First-principles data

Q: What does HSE06 on r2SCAN geometries give for an O atom (bonded to 1 Ga and 2 Zn; 2.50 Å from the defect) at interstitial H (charge +1; as a hydroxyl; nearest metals Ga at 2.4 Å, Zn at 2.6 Å, Ga at 3.2 Å, Zn at 3.4 Å and Zn at 3.6 Å) in gallium zinc oxide (amorphous, 1 Ga per 1 Zn) (remark: such values missed their lab check; a learned potential made the glass; includes a lasting rearrangement of the glass)?
A: The NQCC C_Q for ¹⁷O is 4.07 MHz.

Task: estimate the r2SCAN with semicore states result for an O atom (bonded to 2 In and 2 Zn at 1.96 to 2.34 Å) in indium zinc oxide (amorphous, 1 In per 2 Zn) (pristine structure from quench run 7) (remark: such values missed their lab check; a learned potential made the glass).
Answer: NQCC C_Q for ¹⁷O -1.22 MHz